Calculated properties

With r2SCAN meta-GGA, we obtain for In2Si4O9 (P63/m) an enthalpy of formation of -2.48 eV/atom.

Calculations on LaSbSe (P4/nmm) with r2SCAN+rVV10 yield an enthalpy of formation of -1.78 eV/atom.

Calculations on Cu3OPSe3 (Cm) with r2SCAN meta-GGA yield an enthalpy of formation of -0.41 eV/atom.

With r2SCAN meta-GGA, we obtain for Ni4Pd5Ti2Zn (P4/mmm) an enthalpy of formation of -0.44 eV/atom.